DFT results

[r2SCAN+SOC] cubic InTe (001) surface (Fm-3m), t_film = 9.4 Å: surface energy γ = 0.25 J m-2